Q: What does HSE06 hybrid DFT give for RhSi (Pnma) (remark: not checked against measurements)?
A: The Sharvin conductance per unit area through the (111) plane is 0.270 ×10¹⁵ S/m² and the ballistic conductance per area, mean over all planes is 0.226 ×10¹⁵ S/m².